| Compound | Theory | Remark | Minimum thermal conductivity at 300 K (Cahill-Pohl model) [W m⁻¹ K⁻¹] | Cahill minimum lattice thermal conductivity κ_min at high temperature [W m⁻¹ K⁻¹] | P-wave velocity V_P [km s⁻¹] | Shear wave speed [km s⁻¹] |
|---|---|---|---|---|---|---|
| amorphous indium silicon germanium oxide (Si/(In+Si+Ge) = 0.22, Ge/(In+Si+Ge) = 0.06) | r2SCAN+rVV10 | a learned potential made the glass | 0.90 | 1.0 | 4.96 | 2.51 |
| amorphous Si85Ti15 oxide | r2SCAN+rVV10 | a learned potential made the glass | 0.97 | 1.1 | 5.51 | 3.24 |
| amorphous Sb–Se (15 at.% Sb and 85 at.% Se) | r2SCAN+rVV10 | a learned potential made the glass; its conductivities tend to be high | 0.23 | 0.23 | 2.02 | 1.06 |
| amorphous tantalum strontium oxide (Sr/(Ta+Sr) = 0.39) | r2SCAN+rVV10 | a learned potential made the glass | 0.69 | 0.74 | 3.97 | 2.02 |
| amorphous titanium tantalum niobium oxide (Ta/(Ti+Ta+Nb) = 0.33, Nb/(Ti+Ta+Nb) = 0.3) | r2SCAN+rVV10 | a learned potential made the glass | 0.90 | 0.99 | 4.71 | 2.63 |
| amorphous Al-Y-O (cation ratio Al:Y = 78:22) | r2SCAN+rVV10 | a learned potential made the glass | 1.2 | 1.5 | 6.76 | 3.73 |
| amorphous Ta87Zr13 oxide | r2SCAN+rVV10 | a learned potential made the glass | 0.76 | 0.82 | 3.99 | 2.24 |
| amorphous zirconium lanthanum oxide (La/(Zr+La) = 0.22) | r2SCAN+rVV10 | a learned potential made the glass | 0.97 | 1.1 | 5.43 | 2.81 |
| amorphous Zr69Y31 oxide | r2SCAN+rVV10 | a learned potential made the glass | 1.0 | 1.2 | 5.65 | 2.92 |
| amorphous indium silicon oxide (Si/(In+Si) = 0.15) | r2SCAN+rVV10 | a learned potential made the glass | 0.90 | 1.0 | 5.02 | 2.52 |
| amorphous Ge26Si23Te51 | r2SCAN+rVV10 | a learned potential made the glass; its conductivities tend to be high | 0.30 | 0.31 | 2.64 | 1.47 |
| amorphous lanthanum tantalum oxide (Ta/(La+Ta) = 0.49) | r2SCAN+rVV10 | a learned potential made the glass | 0.72 | 0.77 | 4.17 | 2.09 |
| amorphous Ta55Al45 oxide | r2SCAN+rVV10 | a learned potential made the glass | 0.92 | 1.0 | 4.72 | 2.65 |
| amorphous SiAlZrON (26.8 at.% Si, 6.1 at.% Al, 5.4 at.% Zr, 38.3 at.% O and 23.5 at.% N) | r2SCAN+rVV10 | a learned potential made the glass | 1.3 | 1.6 | 7.09 | 4.02 |
| amorphous Hf54Zr26Al15La5 oxide | r2SCAN+rVV10 | a learned potential made the glass | 0.98 | 1.1 | 5.25 | 2.70 |
| amorphous HfLaON (21.6 at.% Hf, 17 at.% La, 46.6 at.% O and 14.7 at.% N) | r2SCAN+rVV10 | a learned potential made the glass | 0.76 | 0.82 | 4.46 | 2.24 |
| amorphous B0.189C0.632N0.179:H (5 at.% H, 2.467 g/cm3) | r2SCAN+rVV10 | a learned potential made the glass | 1.9 | 3.7 | 12.1 | 7.10 |
| amorphous C:H (9 at.% H, 2.276 g/cm3) | r2SCAN+rVV10 | a learned potential made the glass | 1.8 | 3.6 | 12.0 | 6.96 |
| amorphous zinc tellurium oxide (Zn/(Zn+Te) = 0.19) | r2SCAN+rVV10 | a learned potential made the glass | 0.60 | 0.63 | 3.30 | 1.84 |
| amorphous Ag–Ge–As–Se (22 at.% Ag, 19 at.% Ge, 29 at.% As and 30 at.% Se) | r2SCAN+rVV10 | a learned potential made the glass; its conductivities tend to be high | 0.40 | 0.41 | 3.02 | 1.51 |
| amorphous tin gallium zinc oxide (Ga/(Sn+Ga+Zn) = 0.19, Zn/(Sn+Ga+Zn) = 0.14) | r2SCAN+rVV10 | a learned potential made the glass | 1.0 | 1.1 | 5.36 | 2.76 |
| amorphous hafnium lutetium oxide (Lu/(Hf+Lu) = 0.27) | r2SCAN+rVV10 | a learned potential made the glass | 0.86 | 0.94 | 4.50 | 2.39 |
| amorphous SiSrON (40.8 at.% Si, 2.1 at.% Sr, 4 at.% O and 53.1 at.% N) | r2SCAN+rVV10 | a learned potential made the glass | 1.5 | 2.2 | 9.48 | 5.48 |
| amorphous Ge–Sb–Te (22 at.% Ge, 43 at.% Sb and 35 at.% Te) | r2SCAN+rVV10 | a learned potential made the glass; its conductivities tend to be high | 0.29 | 0.29 | 2.51 | 1.38 |